Simulation summary

Lu4Nb3O12(AsO4) in P-4 was studied in r²SCAN+rVV10, where its energy above competing phases equals 1 meV/atom.

SrSn₃ in #160 was studied in DFT (r2SCAN), where its energy above competing phases equals 60 meV/atom.

Within r²SCAN+rVV10, CsTlTe₃ in #44 is found to have an energy above competing phases of 46 meV/atom.

Within DFT (r2SCAN), PbF₂ in #38 is found to have an energy above competing phases of 15 meV/atom.

ZnBe₂N₂ in #139 was studied in DFT (r2SCAN), where its energy above competing phases equals 26 meV/atom.

Within DFT (r2SCAN), K₂CoH₅ in #123 is found to have an energy above competing phases of 52 meV/atom.

Zr2BrCl in R3m was studied in r²SCAN+rVV10, where its energy above competing phases equals 4 meV/atom and its states at Fermi level equals 0.19 per eV per atom.

Zr₂SnO₅ in #14 was studied in DFT (r2SCAN), where its energy above competing phases equals 25 meV/atom.

Within DFT (r2SCAN), Li₂PbSiO₄ in #31 is found to have an energy above competing phases of 26 meV/atom.

Within r²SCAN+rVV10, Pd₃C₂O₂ in #162 is found to have an energy above competing phases of 241 meV/atom and a states at Fermi level of 0.23 per eV per atom.

Tl4BSe3Cl in R3m was studied in DFT (r2SCAN), where its energy above competing phases equals 37 meV/atom.

Within r²SCAN+rVV10, SrCaGa₆ in #119 is found to have an energy above competing phases of 26 meV/atom and a states at Fermi level of 0.26 per eV per atom.

Within r²SCAN+D4, LiNb2Se4 in P-3m1 is found to have an energy above competing phases of 25 meV/atom.

Within r²SCAN+rVV10, Na₂SnAs₂ in #36 is found to have an energy above competing phases of 35 meV/atom.

Within DFT (r2SCAN), Li₃Pb₄ in #123 (remark: with spin-orbit coupling) is found to have an energy above competing phases of 47 meV/atom.

Within DFT (r2SCAN), Li6TlSb in R-3m is found to have an energy above competing phases of 32 meV/atom and a states at Fermi level of 0.26 per eV per atom.

Within DFT (r2SCAN), BaZnO₂ in #152 is found to have an energy above competing phases of -11 meV/atom.

LaRhBi in #216 was studied in r²SCAN+rVV10, where its energy above competing phases equals 80 meV/atom and its states at Fermi level equals 1.85 per eV per atom.

S₃O₈ in #1 was studied in r²SCAN+rVV10, where its energy above competing phases equals 35 meV/atom.

Within r²SCAN+rVV10, CaBrCl in #29 is found to have an energy above competing phases of 30 meV/atom.

Within DFT (r2SCAN), Sr2Rh2Ir3B4 in F222 is found to have an energy above competing phases of 28 meV/atom and a states at Fermi level of 0.42 per eV per atom.

Within r²SCAN+rVV10, La₃Sn in #221 is found to have an energy above competing phases of -20 meV/atom and a states at Fermi level of 1.39 per eV per atom.

Within r²SCAN+rVV10, Cs₂NiAs₂ in #63 is found to have an energy above competing phases of -30 meV/atom.

Within DFT (r2SCAN), Sr₃MgGe₂O₈ in #15 is found to have an energy above competing phases of 1 meV/atom.

Within DFT (r2SCAN), Na₂CdF₄ in #122 is found to have an energy above competing phases of 23 meV/atom.

YBr₃(ClO₂)₂ in #2 was studied in r²SCAN+rVV10, where its energy above competing phases equals 262 meV/atom.

K2PdH2 in Fdd2 was studied in DFT (r2SCAN), where its energy above competing phases equals 41 meV/atom.

Be₇NbO₉F in #3 was studied in DFT (r2SCAN), where its energy above competing phases equals 23 meV/atom.

LiPdCuSi in #216 was studied in DFT (r2SCAN), where its energy above competing phases equals 25 meV/atom.

BiAl₂Te₂ in #164 was studied in r²SCAN+D4, where its energy above competing phases equals 28 meV/atom.

Ti₂Mo₃Si₃ in #1 was studied in r²SCAN+rVV10, where its energy above competing phases equals -21 meV/atom and its states at Fermi level equals 0.51 per eV per atom.

LaAu in #62 was studied in DFT (r2SCAN), where its energy above competing phases equals -73 meV/atom.